DFT results

second intermediate in the aqueous cleavage of the Si-Si bond of SiH2(OH)-SiH(SiH3)2 (a cluster model of silicon) by HF, 3 further explicit waters, etchant at 1 mol/L, associative path; at this point: with the bond broken and a new group on the center by B3LYP-D4/C-PCM -> distance between the central Si and the leaving Si 4.221 angstrom, internuclear separation R(Si–F) of the new bond 1.635 angstrom, angle between the newly bound group and the leaving group at the reaction center 99 degrees
InGaZnO₄ (amorphous, bare surface), C atom (bonded to 3 H and C) of intact adsorbed EtOH, adsorbed at an areal density of 0.86/nm² by PBEsol ΔSCF on r2SCAN+rVV10 geometries (remark: not checked against measurements; one small patch, and a learned potential made the glass) -> core-level C 1s binding-energy shift (relative to C bonded to 3 H and C in gaseous EtOH) -0.03 eV
bare W(110), surface W atom (bonded to H and 10 W, and to Si of the adsorbate; level with the adsorbate-free surface's top heavy atom) beside reacted SiH2I2 (split into SiH2 (on W) and 2 × I (on W)), coverage 0.88 per nm² by r2SCAN+rVV10 (remark: other products may be lower) -> interatomic distance between bonded W and H atoms 1.83 angstrom, shortest W-W bond distance 2.70 angstrom, max. W-W bond distance 3.27 angstrom, W(surface)-Si(adsorbate) bond distance 2.45 angstrom
La/Al co-doped SrTiO₃ perovskite (1 La replacing Sr and 1 Al replacing Ti per 4 f.u.), lowest arrangement found, (111) film at -2% biaxial strain, space group P1, pseudocubic axes a ≤ b ≤ c, single domain at 0 K and fixed strain by GGA-PBEsol (remark: the same calculation in r2SCAN+rVV10 missed its lab check; for one orientation of the dopants; the cell is polar, so this may be a frozen ferroelectric's response; r2SCAN+rVV10 missed a lab check of how strain shifts anatase's soft mode; omits the quantum motion that keeps real SrTiO3 non-polar) -> induced polarization along the film normal at E = 1 MV/cm (softer bias polarity) 7.11 μC cm⁻², volumetric energy storage density (ESD) at 1 MV/cm across the film thickness in the softer bias polarity 3.50 J/cm³
bare TiN(100), MoCl5 adsorbed on a full inhibitor layer of pyridine (bound by pyridine → C5H4N* + ½ H2; 4.5 per nm²), less one molecule per cell,, 1.78 nm² cell, gas at 10 Pa by transition-state theory on optB88-vdW//r2SCAN+rVV10 (remark: not checked against measurements; with estimated vibrations) -> log10(equilibrium coverage) of the molecularly adsorbed species at 400 °C, as a fraction of sites and with reactions neglected 0.0
wurtzite zinc oxide, C_O, charge -1, spin 1/2, about C1 symmetry, nucleus: C with 4 Zn at 1.95 to 1.97 Å, part of the defect and with the most spin by HSE -> ¹³C hyperfine tensor eigenvalue with the smallest absolute value -15.7 MHz, intermediate-magnitude principal value of the ¹³C hyperfine tensor -16.2 MHz, principal ¹³C hyperfine coupling constant of largest magnitude 148 MHz, core contribution to A_iso(¹³C) -64.9 MHz
pyridine adsorbed on Mo(110), with half a layer of O in threefold hollows (2×1), coverage 0.89 per nm², intact by rev-vdW-DF2 (remark: not checked against measurements) -> energy of adsorption, negative when adsorption is favorable -1.15 eV
gaseous CuC6H15SSi, the monomer of Cu4(C6H15SSi)4 (C6H15SSi has SMILES CC(C)(C)[Si](C)(C)[S-]), from the crystal with space group P-1, 2 formula units per primitive cell by rev-vdW-DF2 -> dipole moment 4.34 D
amorphous WO₃, OH coverage 4.1 nm⁻² (native WOx model), tetrakis(dimethylamido)hafnium adsorbed on a full inhibitor layer of trimethoxy(propyl)silane (bound by Si(nPr)(OMe)3 + H* → SiC5H13O2* + CH4O; 2.0 per nm²), less one molecule per cell,, simulation cell cross-section 1.46 nm² by rev-vdW-DF2//r2SCAN+rVV10 (remark: not checked against measurements; one patch of a glass that a learned potential made) -> molecular ΔE_ads (negative for binding) -1.01 eV
gaseous SbMe(iPr), name: isopropyl(methyl)antimony by ωB97M-V//ωB97X-D3(BJ) (remark: not checked against measurements) -> adiabatic ionization energy 7.21 eV
(101) surface of α-cristobalite SiO₂ with a single-silanol density of 4.9 nm⁻², adsorbed product of the step O-H* + Si(nPr)(OMe)3 → O-Si(nPr)(OMe)2* + MeOH, adsorbed at an areal density of 0.61/nm² by r2SCAN on r2SCAN+rVV10 geometries (remark: the product may have lower forms) -> change in the vacuum energy level from the adsorbate-free to the adsorbate-covered surface -0.65 eV
gaseous CuCl(NH3) by PBE0-D3(BJ) -> dipole moment 8.77 D, energy of the highest-lying occupied molecular orbital -6.65 eV, calculated HOMO–LUMO gap 5.34 eV, zero-point correction 105.1 kJ mol⁻¹, S° at T = 298 K 292 J/(mol K), harmonic vibrational frequency of the most intense IR band 1233 1/cm
BiSbTe3 [P2/m], Hf on Bi's site, an ordered alloy by r2SCAN+rVV10 with HSE06 band edges (remark: a further charge may be stable; this method missed its lab check) -> highest stable charge state 1 e, lowest value of q among the stable charge states 0.00 e
one Cr atom on a free-standing trigonal-prismatic (1H) TaS₂ monolayer missing one S atom from its upper face by r2SCAN+rVV10 on rev-vdW-DF2 geometries (remark: this method missed its lab check; noisy, as this method makes the sheet falsely magnetic) -> E_sheet + E_free atom − E_sheet+atom at the most stable site 2.96 eV, saddle-point energy for permeation relative to the free atom -0.02 eV, most favourable site energy, adatom on the perfect sheet taken as zero 0.11 eV, energy at the top of the pass-through path measured from the adatom state on the pristine monolayer 3.05 eV
reaction Ta(CH₃)₃Cl₂* + AlH₂* → Ta(CH₃)₃Cl* + AlH₂Cl* on the Al-terminated Al₃Ta(110) surface by r2SCAN+rVV10//rev-vdW-DF2 (remark: the same calculation in rev-vdW-DF2 missed its lab check; an adsorbed state has a lower form, perhaps behind a barrier; the path may rise further; only an estimate, as no saddle converged) -> activation energy relative to the separately adsorbed reactants 0.15 eV
isolated neutral Zn–Cd atom pair, lowest state found, E(AB) − E(A) − E(B) by scalar-relativistic r2SCAN (remark: not checked against measurements; the basis may hold a barely bound electron too tightly) -> interaction energy at a separation of 0.3 Å 8968.0 eV